DFT results

| compound | symmetry | system | theory | remark | defect formation enthalpy ΔH_f [eV] |
|---|---|---|---|---|---|
| trigonal Hf1 S5 Se1 Sn2 | P3m1, No. 156 | neutral vacant S site (Va_S) (site 2 of 5), 36-atom supercell, elemental reference states | PET-OMat-S+D3(BJ) (machine-learned potential) | - | 1.89 |
| cubic S1 Se3 Sr4 | Pm3̄m, No. 221 | neutral S-on-Se antisite defect (S_Se), 32-atom supercell, elemental reference states | DFT-PBE | - | -0.15 |
| GeBi2Te4 | - | neutral Bi vacancy (site 1 of 2) in a sheet, under +1% of biaxial strain in its plane, 28-atom cell, from the pure elements | DFT-PBEsol | - | 1.53 |
| MoP | Amm2 | neutral P interstitial, under +2% of biaxial strain in the (10-10) plane, 32-atom cell, P-rich | DFT (LDA) | doubtful: it includes the strain energy of another functional's geometry | 3.52 |
| LaTh3Zn2 | Fmm2 | neutral Zn vacancy, 24-atom cell, from the pure elements | r2SCAN+D3(BJ) | - | 1.35 |
| K4Br3Cl | Im-3m | neutral K vacancy, 32-atom cell, from the pure elements | DFT-r2SCAN | doubtful: it includes the strain energy of another functional's geometry | 4.62 |
| trigonal Pt3 S2 Se4 | P3̄m1, No. 164 | neutral S-on-Se antisite defect (S_Se) (site 2 of 2), 36-atom supercell, elemental reference states | PBE+D3(BJ) | - | -0.14 |
| trigonal Al1 As2 Ga5 N4 | P3m1, No. 156 | neutral vacant As site (Va_As) (next to 3 Al and 1 Ga), 36-atom supercell, elemental reference states | DFT (LDA) | doubtful: it includes the strain energy of another functional's geometry | -0.21 |
| tetragonal BaTiO3 | P4mm | neutral O vacancy (next to 1 Ti), 30-atom cell, from the pure elements | SevenNet-0 (machine-learned potential) | - | 4.90 |
| trigonal Mo1 N2 W1 | P3m1, No. 156 | neutral vacant N site (Va_N) (next to 3 Mo and 1 W), 36-atom supercell, elemental reference states | r2SCAN+SOC | doubtful: it includes the strain energy of another functional's geometry | 1.35 |
| tetragonal Mg2 N4 Si1 Sn1 | I4̄, No. 82 | neutral vacant Mg site (Va_Mg) (site 1 of 2), 32-atom supercell, elemental reference states | DFT-PBE | - | 5.30 |
| hexagonal boron nitride (BN) | P6̄m2, No. 187 | neutral interstitial B (Bᵢ), B-rich case, periodic cell with 36 atoms | rev-vdW-DF2 | - | 6.02 |
| orthorhombic Ba2 Ge1 Si1 | Amm2, No. 38 | neutral interstitial Ba (Baᵢ), 28-atom supercell, elemental reference states | DFT-PBEsol | - | 2.41 |
| monoclinic Ge1 N4 Si2 | Cc, No. 9 | neutral interstitial H atom (Hᵢ), 28-atom supercell, elemental reference states | SCAN | doubtful: it includes the strain energy of another functional's geometry | 2.97 |
| orthorhombic Ge1 O8 Si2 Sn1 | Cmm2, No. 35 | neutral Sn-on-Si antisite defect (Sn_Si) (site 2 of 2), 24-atom supercell, elemental reference states | SevenNet-0 (machine-learned potential) | - | 3.79 |
| tetragonal As3 Se1 Zr2 | P4mm, No. 99 | neutral interstitial H atom (Hᵢ), 24-atom supercell, elemental reference states | SCAN | doubtful: it includes the strain energy of another functional's geometry | 1.09 |